Computed values

## HgCd₂O₃ (010) surface [#44], 10.8 Å thin film
DFT (LDA) results
remark: doubtful: the gap is so narrow that the bands may be crossed or inverted
computed band gap: 0.1 eV

## Cu₆CaAs₂ [#123], neutral As interstitial, 36-atom simulation cell, with respect to the elemental phases
MACE-MPA-0 (machine-learned potential) results
formation energy E_f: 1.1 eV

## BiMnCuSe₃ (010) surface [#11], 7.9 Å thin film
r2SCAN+rVV10 results
remark: not the ground state
largest on-site spin moment: 4.444 μB

## Sn₂Ir₂Ba [#139]
DFT-r2SCAN results
DOS within ~0.4 eV of E_F: 0.344 states/eV per atom

## 312 MAX phase Zr₃C₂Sn, neutral missing Zr atom (6-fold site), 36-atom simulation cell, with respect to the elemental phases
DFT-r2SCAN results
formation energy E_f: 7.1 eV

## Pd3Te [I-4], (110) surface, 14.4 Å film
DFT-PBEsol results
DOS within ~0.2 eV of E_F: 0.447 states/eV per atom

## CuCNS [P63mc], Pd substituting for Cu, 1 in 8
DFT-PBEsol results
remark: doubtful
total spin moment m_s of the cell: 0.177 μB
largest on-site spin moment: 0.054 μB

## VPt [P4/mmm]
DFT-HSE06 results
DOS within ~0.2 eV of E_F: 0.432 states/eV per atom
average Fermi velocity: 6.840 10⁵ m/s